ZnMn2O4 [Fddd] by r²SCAN+U -> mh* (∥ c) 1.1 m_e, mh* (∥ b) 2.9 m_e, hole effective mass along the a axis 9.8 m_e
Ni2IrPt [R-3m] by DFT-r2SCAN -> worst-axis ρ0λ 13.9 ×10⁻¹⁶ Ω m²
NaLiSn2Br6 [R3] by r²SCAN+rVV10 -> EFG Vzz (Na) 0.179 ×10²¹ V/m², EFG asymmetry (Na) 0.00, unsigned quadrupole coupling constant (QCC) of Na 0.450 MHz, Na NQR frequency ν_NQR (highest line) 0.225 MHz, EFG Vzz (Li) 0.021 ×10²¹ V/m², EFG asymmetry (Li) 0.00
SrNi2S3 [P41212] by DFT-r2SCAN -> modulus of rigidity (G) 10.9 GPa, elastic modulus (E) 30.8 GPa, transverse contraction ratio 0.41, crystallographic density Dx 4.15 g/cm³, bulk modulus of elasticity 59.3 GPa, universal anisotropy 4.2
plutonium(IV) selenite [P2_1/c] by DFT-r2SCAN -> mh* (∥ b) 6.2 m_e, hole effective mass at 5° from the normal to the ab plane 7.6 m_e, effective hole mass along a direction 5° from the a axis 17 m_e
ordered TiIn0.5Al0.5 [P4/mmm] by DFT-r2SCAN -> bulk modulus 108 GPa
CsIn2CrF6 [Pnnm] by r²SCAN+U -> valence-band effective DOS at 300 K 3.5e+20 cm^-3, valence-band separation Ev1 − Ev2 within the VBM spin channel 0.00 eV, absolute VBM↑–VBM↓ separation 0.05 eV
Ba3Al2 [Cmmm] by DFT-r2SCAN -> unscreened free-electron (Drude) plasma energy 2.27 eV, lowest bare plasma energy over all polarisations 1.89 eV, lowest bulk plasmon energy 8.51 eV, Q_LSP (−ε′/ε″) at 633 nm 0.22, solar absorptance αs (opaque) 49 %, daylight transmittance of a 10 nm film 41 %
CoSbAs [P2_1/c] by DFT-r2SCAN -> calculated band gap 0.13 eV
copper tungstate [P2_1/c] by DFT-r2SCAN -> atomization energy per atom with SOC 5.51 eV/atom
NpPu2N3 [Immm] by DFT-HSE06 -> calculated band gap 0.00 eV
Tl5AsSe [P2_1/m] by r²SCAN+rVV10 -> ωp 1.70 eV, root-mean-square Fermi velocity 4.49 ×10⁵ m/s, bulk resistivity × electron mean free path 80.7 ×10⁻¹⁶ Ω m², minimum plasma frequency 1.56 eV, maximum plasma frequency 1.84 eV, ρ × λ (best axis) 70.9 ×10⁻¹⁶ Ω m²